Computed values

[HSE03] V9Ti2Re (space group Cmmm), +1% biaxial strain in the (010) plane: DOS near E_F (about ±0.4 eV) = 1.148 states/eV per atom
[PET-OMat-S (machine-learned potential)] MoP2 (space group C2/m, #12), biaxially strained by -1.5% in the (001) plane: ΔE vs. the undeformed cell = 6.393 meV per atom, average of the two in-plane principal stresses (tension taken as positive) = -4.609 GPa
[SCAN0] BeMg3Se4 (space group I-42m): calculated direct band gap = 4.858 eV
[DFT-r2SCAN] CMo3NNb (space group Imm2, #44): formation energy from the elements = -0.4 eV atom⁻¹
[SCAN+rVV10] BaMg4Ga2Si (space group P4/mmm): DOS near E_F (about ±0.2 eV) = 0.326 states/eV per atom
[DFT-r2SCAN] L12 TaRh3 (space group Pm-3m), +2.4% uniaxial strain along [001] (remark: without LO-TO splitting): highest phonon wavenumber at q = 0 (without LO–TO splitting) = 226 cm⁻¹
[DFT-PBEsol] Au5Sn (space group C2/m, #12): volumetric mass density = 17.04 g/cm^3, mean nearest-neighbour (NN) spacing = 2.895 angstrom, lattice constant a = 9.355 angstrom, b-axis length = 4.148 angstrom, unit cell dimension c = 5.856 angstrom, lattice angle β of the conventional cell = 108.8 °; vs measured: Au5Sn (ζ', R32): density = 16300 kg/m³
[PET-OMat-S (machine-learned potential)] Hf5Ni3 (space group P4/mmm, #123): C44 = 50.44 GPa, Poisson's ratio (Voigt–Reuss–Hill average) = 0.349, longitudinal sound velocity v_l (polycrystalline) = 3.850 km/s, polycrystalline shear wave velocity = 1.855 km/s, elastic-constant Debye temperature T_D = 239.0 K
[DFT-HSE06] Au2BNiSc (space group P4/mmm, #123) (remark: without LO-TO splitting): highest phonon wavenumber at q = 0 (without LO–TO splitting) = 493 cm⁻¹
[DFT-PBEsol] Au2MoPd2 (space group P-3m1, #164): compression modulus = 196 GPa
[DFT-HSE06] CuGaMgY (space group F-43m, #216): min. optical phonon freq. at Γ (imag. as negative) = 99.58 cm⁻¹
[r2SCAN+D3(BJ)] NbW2S4 (space group C2/m): DOS near E_F (about ±0.2 eV) = 0.409 states/eV per atom